DFT results

Within r2SCAN, BaP2TeO8 (R32) is found to have an energy of formation of -2.25 eV/atom.